DFT results

rSCAN gives La2Ir3Ge in R-3m a density of states within about 0.2 eV of the Fermi energy of 0.566 states/eV per atom.
r2SCAN meta-GGA predicts that tetragonal Ti4AuCu in P4/mmm, No. 123 has a density of states within about 0.2 eV of the Fermi energy of 0.503 states/eV per atom, a ħω_p (directional average) of 3.147 eV, an ab-plane unscreened plasma frequency of 3.437 eV, an ω_p ∥ c of 2.467 eV, an orientationally averaged ρλ figure of merit of 19.80 10⁻¹⁶ Ω m² and an in-plane ρλ product of 16.55 10⁻¹⁶ Ω m².
BLYP gives Ba2In6BiSb in Amm2 a density of states within about 0.2 eV of the Fermi energy of 0.433 states/eV per atom.
BLYP predicts that TiMo7 in P4/mmm (-3% biaxial strain in the (001) plane) has a density of states within about 0.2 eV of the Fermi energy of 0.539 states/eV per atom.
BEEF-vdW predicts that cubic Sr3InO in Pm-3m, No. 221 (biaxially strained by -1% in the (001) plane) has a density of states within about 0.2 eV of the Fermi energy of 0.897 states/eV per atom, a strain energy per atom of 0.702 meV/atom and an avg. in-plane stress (+ = tension) of -0.397 GPa.
LDA (VWN) predicts that hexagonal YCuIn in P6_3/mmc, No. 194 has a density of states within about 0.2 eV of the Fermi energy of 0.642 states/eV per atom.
r2SCAN meta-GGA predicts that trigonal Ti2Ta3WC3 in P3m1, No. 156 has a density of states within about 0.2 eV of the Fermi energy of 0.597 states/eV per atom.
DFT (PBEsol) predicts that L1₂-ordered Pt3Ag (biaxially strained by +1.6% in the (001) plane) has a density of states within about 0.2 eV of the Fermi energy of 0.916 states/eV per atom, a Fermi velocity averaged over the Fermi surface of 4.242 10⁵ m/s, a strain energy per atom of 4.689 meV/atom and an avg. in-plane stress (+ = tension) of 2.916 GPa.